First-principles data

The (201) surface of TaNb3C4 (space group Cmmm) was studied in DFT (PBEsol), where its work function equals 3.8 eV.
Within DFT (r2SCAN), the (001) surface of Er3CuGe3 (space group C2/m) is found to have a work function of 4.4 eV.
The (101) face of ScSe3 (space group P21/m) was studied in r2SCAN+rVV10, where its work function equals 5.6 eV.
Within DFT (r2SCAN), the (211) surface of CaMgAl (space group Imma) is found to have a work function of 3.4 eV.
The (010) surface of ScSe2S (space group Cmcm) was studied in r2SCAN+rVV10, where its work function equals 5.2 eV.
The (01-11) face of In2Pt2Zn (space group P-3m1) was studied in DFT (r2SCAN), where its work function equals 4.4 eV.
The (0001) face of OsRu3 (space group P63/mmc) was studied in DFT (r2SCAN), where its work function equals 5.1 eV.
The (001) face of AuHf4Pd (space group P4/mmm) was studied in DFT (r2SCAN), where its work function equals 4.6 eV.
The (121) face of Ba3LaS4 (space group P2/c) was studied in r2SCAN+rVV10, where its work function equals 1.7 eV.
Within DFT (PBEsol), the (110) surface of Fe2VAl (space group Fm-3m) (no spin) is found to have a work function of 4.8 eV.
Within DFT (r2SCAN), the (111) surface of HfRu3B (space group Pm-3m) is found to have a work function of 5.0 eV.
Within DFT (r2SCAN), the (001) surface of NbNi2Ir (space group Cmcm) (no spin) is found to have a work function of 5.0 eV.
The (114) face of Pd7W (space group I4/mmm) was studied in DFT (r2SCAN), where its work function equals 5.0 eV.
The (021) surface of ZrGe2 (space group Cmcm) was studied in r2SCAN+rVV10, where its work function equals 4.7 eV.
Within DFT (r2SCAN), the (113) face of TaW7 (space group P4/mmm) is found to have a work function of 4.5 eV.
The (130) face of Cu5K2Te5 (space group Cmcm) was studied in DFT (r2SCAN), where its work function equals 4.5 eV.
Within DFT (r2SCAN), the (103) face of Ga2TbZn2 (space group I4/mmm) is found to have a work function of 4.1 eV.
The (100) face of orthorhombic CaO3V was studied in DFT (r2SCAN), where its work function equals 4.1 eV.
The (101) face of Al4La (space group I4/mmm) was studied in r2SCAN+rVV10, where its work function equals 3.3 eV.
The (100) face of DyP2Rh2 (space group P4/nmm) was studied in DFT (r2SCAN), where its work function equals 4.2 eV.
The (0001) surface of 1T-ZrTe2 (space group P-3m1) was studied in r2SCAN+rVV10, where its work function equals 5.0 eV.
The (001) face of Al4CoGe2U2 (space group I4/mmm) was studied in DFT (r2SCAN), where its work function equals 2.5 eV.
Within DFT (r2SCAN), the (332) surface of C16 Zr2Ni (space group I4/mcm) (no spin) is found to have a work function of 3.8 eV.
Within r2SCAN+rVV10, the (0001) face of telluronevskite (Bi3Se2Te) is found to have a work function of 4.5 eV.
Within DFT (r2SCAN), the (312) face of dinickel boride (Ni2B) (space group I4/mcm) (no spin) is found to have a work function of 5.1 eV.
Within DFT-LDA, the (001) face of In3Rh4Sc (space group I4/mmm) is found to have a work function of 4.3 eV.
Within r2SCAN+rVV10, the (151) face of GaGeHf (space group Cmcm) is found to have a work function of 4.0 eV.
The (103) face of Ge2LaPd2 (space group I4/mmm) was studied in DFT (r2SCAN), where its work function equals 3.9 eV.
Within r2SCAN+rVV10, the (110) face of Al2Au6In (space group I4/mmm) is found to have a work function of 4.8 eV.
Within DFT (r2SCAN), the (010) face of CeMg2Rh (space group Cmcm) is found to have a work function of 3.1 eV.
The (120) face of trinickel boride (Ni3B) (space group Pnma) (no spin) was studied in DFT (r2SCAN), where its work function equals 4.8 eV.
Within r2SCAN+rVV10, the (105) face of Au5LaSc4 (space group P4/mmm) is found to have a work function of 3.5 eV.